DFT results

r2SCAN+rVV10 run on film of TaO2(100) (P4_2/mnm) on InSbS3(001) (Pnma) (remark: this method failed a lab check: work of separation) finished: work of separation = 0.518 J/m²
r2SCAN+rVV10 run on film of Sr2Nb5O9(001) (P4/mmm) on SrHfO3(010) (Pnma) (remark: this method failed a lab check: work of separation) finished: work of separation = 2.86 J/m²
r2SCAN+rVV10 run on film of MgI2(0001) (P-3m1) on RbTbS2(0001) (R-3m) finished: work of separation = 0.155 J/m², shortest distance across = 3.84 Å, interface dipole = 0.551 eV
r2SCAN+rVV10 run on film of Li(100) (Im-3m) on HoRh(110) (Pm-3m), lattice match 2 finished: work of separation = 1.55 J/m², shortest distance across = 2.53 Å, contact potential = -0.704 eV
r2SCAN+rVV10 run on film of In(101) (I4/mmm) on Cs(110) (Im-3m), lattice match 2 finished: work of separation = 0.669 J/m², shortest distance across = 3.53 Å, contact potential = 1.83 eV
r2SCAN+rVV10 run on Ta(110) on HfC(001) (rock salt structure) finished: work of separation = 3.43 J/m², work of adhesion (at most twice the metal's surface energy) = 3.43 J/m², contact angle = 78.5 degrees, spacing = 1.83 Å
r2SCAN+rVV10 run on film of HfIr3(110) (Pm-3m) on ScAl3N4(010) (Cm) [wurtzite (11-20)] (remark: this method failed a lab check: work of separation) finished: work of separation = 2.57 J/m²
r2SCAN+rVV10 run on film of YB12(100) (Fm-3m) on TlAlF4(001) (P4/mmm) (remark: this method failed a lab check: work of separation) finished: work of separation = 0.414 J/m²